r2SCAN+rVV10 gives a surface O atom (bonded to 3 Al, and to Cl of the adsorbate; 0.1 Å below the adsorbate-free surface's top heavy atom) beside reacted Cl2 (split into Cl (on O) and Cl (on Al)) on pristine (0001) facet of α-phase Al2O3 (adsorbed at a surface density of 0.73 × 10¹⁴ per cm²) (remark: other products may be lower) a shortest O–Al bond of 1.85 Å, a longest O–Al bond of 2.11 Å and an O–Cl bond length to the adsorbate of 1.69 Å.